SiH₃/α-Al₂O₃(0001) (clean surface), coverage 0.73 × 10¹⁴ cm⁻², molecular state | r2SCAN+rVV10 (remark: at best metastable, as a reacted form is lower in r2SCAN+rVV10) | net QTAIM charge of the adsorbate: 0.84 e | VL shift upon adsorption: 0.54 eV | absolute value of the Hirshfeld magnetic moment on the adsorbate: 0.04 μ_B
CH₃C(O)CCHC(CCH)CH(C)CH₂/Ru(101̄5) | rev-vdW-DF2 | net atoms-in-molecules (AIM) charge of the adsorbate: -1.95 e | ΔWF on adsorption, 1.69 nm² per adsorbate: -0.41 eV | ω_max of the adsorbate (harmonic): 3035 cm-1